Simulation summary

* monoclinic Hf1 O8 Si2 Sn1 (P2): MACE-MPA-0+D3(BJ) (machine-learned potential) frequency of the lowest Γ-point optical mode (negative values denote imaginary frequencies) 107.8 1/cm